When orthorhombic La$_5$GdPtMg$_2$ (space group #38) is calculated with PET-OMat-S (machine-learned potential), the bulk modulus is 29 GPa.
We ran DFT (LDA) on Co substituting for Rh (5-fold site) in HfRh6Si4 (space group P-6m2) (1 in 18) and found that its density of states within about 0.4 eV of the Fermi level is 0.428 states/eV per atom.
When a sheet of trigonal Pb$_2$GeBr$_6$ (space group #162) (4L) is calculated with HSE03, the ionization energy is 6.64 eV.
We ran DFT (PBEsol) on the monoclinic CsCl$_2$(010) surface (space group #12) (11.8 Å thick film) and found that its ionization energy is 5.40 eV.
When the monoclinic Y$_5$Ir$_2$(001) surface (space group #15) (10.6 Å thick film) is calculated with r2SCAN+SOC (remark: doubtful: it includes the strain energy of another functional's geometry), the surface energy is 1.29 J/m2.
We ran rev-vdW-DF2 on the tetragonal PdAgSn$_4$(101) surface (space group #123) (15.1 Å thick film) and found that its density of states within about 0.2 eV of the Fermi level is 0.489 states/eV per atom.
We ran DFT (r2SCAN) on a substitutional Mg impurity (site 3 of 3) in open-framework silicon (Si24) (1/60 substitution) (remark: doubtful: the moment doesn't fit the electron count, so bands are partly filled on this k-mesh) and found that its calculated widest gap near the Fermi level is 0.306 eV and its calculated gap between filled and empty levels is 0.000 eV. When undoped Si (Si24, Cmcm) is measured, the band gap is 1.35 eV (quasi-direct).
We ran HISS on a (100) film of HfZrMo (about 8 Å thick, with Sc for the outermost Zr) and found that its calculated band gap is 0.00 eV.
When a neutral Y vacancy (site 2 of 3) in Y6ScGaN8 (space group R-3m) (48-atom cell, from the pure elements) is calculated with PET-OMat-S (machine-learned potential), the defect formation energy is 8.20 eV.
When the monoclinic LuSeO$_3$F(010) surface (space group #11) (6.9 Å thick film) is calculated with DFT (r2SCAN), the surface energy is 0.48 J/m2.
We ran r2SCAN+SOC on a neutral Te vacancy (site 2 of 2) in Y6Sb2AsTe3 (space group P-1) (36-atom cell, from the pure elements) (remark: doubtful: it includes the strain energy of another functional's geometry) and found that its defect formation energy is 4.10 eV.
We ran DFT (r2SCAN) on Sn incorporated on the In sublattice in trigonal InAl$_5$Sb$_6$ (space group #156) (1/4 substitution) and found that its substitution energy is 1.25 eV.
We ran WC on the monoclinic Cs$_2$Al$_2$P$_2$S(010) surface (space group #12) (7.9 Å thick film) and found that its electron affinity is 2.19 eV.
We ran vdW-DF-cx on a (110) film of Zr$_4$FeAg (slab thickness of about 9 Å) and found that its calculated band gap is 0.00 eV.
We ran DFT (PBEsol) on Br incorporated on the Se sublattice (site 3 of 4) in wurtz-kesterite Li$_2$ZnGeSe$_4$ (1/16 substitution) and found that its net spin moment of the cell is 1 μB and its largest spin moment on one atom is 0.212 μB.
When the cubic Ti$_3$Zn$_2$O(001) surface (space group #213) (5.1 Å thick film) is calculated with PET-MAD-S 1.6 (machine-learned potential), the surface energy is 2.19 J/m2.
We ran r2SCAN+rVV10 on a sheet of triclinic TlAsS$_2$ (space group #2) (1-layer) and found that its ionization energy is 5.13 eV.
We ran MN12-SX on F substituting for Cl (site 2 of 3) in La2H2Cl3I (space group P3m1) (1 in 12) and found that its calculated widest gap near the Fermi level is 4.407 eV and its calculated gap between filled and empty levels is 4.407 eV.
We ran DFT (r2SCAN) on hexagonal La$_3$Au$_2$Ag$_3$ (space group #189) and found that its density of states within about 0.2 eV of the Fermi level is 0.754 states/eV per atom.
We ran r2SCAN+D3(BJ)-ATM+SOC on a neutral S-site vacancy (next to 2 Mo and 1 W) in Mo2TiWS8 (space group Pmm2) (24-atom cell, from the pure elements) (remark: doubtful: it includes the strain energy of another functional's geometry) and found that its defect formation energy is 3.52 eV.
When cubic Ti$_4$Co$_3$IrAs$_4$ (space group #215) is calculated with DFT (r2SCAN), the mean electron mass is 2.05 m_e.
When Pr incorporated on the La sublattice in orthorhombic Mg$_2$LaNbN$_4$ (space group #31) (1/4 substitution) is calculated with DFT (r2SCAN), the substitution energy is -0.27 eV.
We ran rSCAN on monoclinic BaHBr$_2$ (space group #6) and found that its hole mass (harmonic mean over directions) is 3.544 m_e.
We ran r2SCAN+D3(BJ)-ATM on neutral Mg on the Pd site (site 3 of 4) in monoclinic Ca$_3$MgPd$_8$ (space group #8) (relative to the pure elements, supercell of 36 atoms) and found that its defect formation energy is -0.14 eV.
When monoclinic ScGa$_2$AlO$_6$ (space group #15) is calculated with DFT (r2SCAN), the hole mass (harmonic mean over directions) is 2.213 m_e.
We ran hybrid DFT (HSE06) on the monoclinic PbSnS$_2$(010) surface (space group #12) (8.2 Å thick film) (remark: doubtful: the cells may differ in a second way, such as a distortion that only some of them made, so their differences needn't come from the stated change) and found that its calculated band gap is 1.64 eV. Measurements on bulk PbSnS2 (Pnma) find an optical gap of 1.05 eV.
We ran DFT (r2SCAN) on monoclinic Ba$_2$AlGa$_3$Se$_8$ (space group #6) and found that its mean electron mass is 0.43 m_e.
When a neutral N vacancy (site 1 of 2) in Ga6N2P3As (space group P3m1) (36-atom cell) is calculated with TM (remark: doubtful), the net spin moment of the cell is 0.375 μB and the largest spin moment on one atom is 0.035 μB.
We ran PET-MAD-S 1.6 (machine-learned potential) on TiTaSi (space group P4/nmm) and found that its energy of formation is -0.60 eV/atom.
When orthorhombic Sr$_4$CrMoO$_8$ (space group #65) is calculated with DFT (PBEsol) (remark: doubtful), the bulk modulus is 139 GPa.
We ran hybrid DFT (HSE06) on monoclinic Cu$_3$O$_2$F$_2$ (space group #14) (remark: doubtful: two programs disagree under PBEsol) and found that its net moment is 0.43 μB/atom.
When the (110) surface of TiNbSi4 (space group F222) (4.1 Å film) is calculated with DFT (PBEsol), the mean distance to the nearest neighbour is 2.489 Å, the distance between the film's outermost nuclei is 2.273 Å and the shortest distance between two atoms is 2.447 Å.